First-principles data

According to hybrid DFT (HSE06), the (010) surface of Bi₂Ba₂O₂Te₃ in No. 12 (8.7 Å film) has an ionisation energy of 4.60 eV.
According to hybrid DFT (HSE06), the (001) surface of ZrTa5Mo6 in Immm (20.4 Å film) (remark: doubtful: it includes the strain energy of another functional's geometry) has a surface energy γ of 2.93 J m-2.
According to HSE12s, B11 TiAu in P4/nmm has a near-Fermi-level density of states (DOS, window half-width ≈ 0.4 eV) of 0.394 states/eV per atom.
According to PBE0, Sn₂Ga₁₉P₁₅Sb₆ in No. 8 (middle pair) has a theoretical widest band gap in the vicinity of the Fermi level of 1.084 eV and a theoretical ε(lowest unoccupied) − ε(highest occupied) of 1.084 eV.
According to BEEF-vdW, BiFr₃ in No. 225 (remark: doubtful: it includes the strain energy of another functional's geometry) has a ΔHf of -0.24 eV atom⁻¹.
At the DFT-PBEsol level, a neutral Ru-site vacancy (V_Ru) (site 2 of 2) in Al₆Rh₂CoRu₃ in No. 65 (36-atom cell) shows a near-Fermi-level density of states (DOS, window half-width ≈ 0.4 eV) of 0.493 states/eV per atom.
At the hybrid DFT (HSE06) level, Sn on the P site (Sn_P) (next to 2 Nb and 4 Ta) in ordered Ta₀.₅Nb₀.₅As₀.₅P₀.₅ in No. 1 (1 in 12) shows a substitution energy of 3.50 eV.
According to WC, a neutral interstitial Cu atom (Cuᵢ) in ZrMgSi₂O₇ in No. 5 (33-atom cell) has a total magnetic moment per cell of 0.935 Bohr magnetons and a largest atomic spin magnetic moment of 0.480 Bohr magnetons.